Calculated properties

HSE12s predicts that tetragonal MoFePtNi intermetallic (I-4m2) has a calculated bandgap of 0.00 eV.

HSE06 hybrid DFT gives monoclinic lanthanum yttrium phosphide (LaY5P6) (C2/m) a calculated bandgap of 0.00 eV.

As measured, Li (phase not stated) has a band gap of 0 eV (a metal, no gap). HSE06 hybrid DFT predicts that hcp Li (P63/mmc) has a calculated bandgap of 0.00 eV.

r2SCAN meta-GGA predicts that a (100)-oriented surface of tetragonal Sc2Zn intermetallic (I4/mmm) (4.9 Å slab) has a calculated bandgap of 0.00 eV.

HSE06 hybrid DFT predicts that rhombohedral barium calcium telluride (BaCaTe2) (R-3m) has a calculated bandgap of 2.22 eV.

r2SCAN meta-GGA gives a (10-10)-oriented surface of rhombohedral Pb4S2SeTe (R-3m) (6.2 Å slab) a calculated bandgap of 0.58 eV.

PBEsol+DMFT predicts that tetragonal Fe8Ir intermetallic (I4/mmm) has a calculated bandgap of 0.00 eV.

r2SCAN meta-GGA predicts that the (110) surface of Y2NiP (Amm2) (8.3 Å film) has a calculated bandgap of 0.00 eV.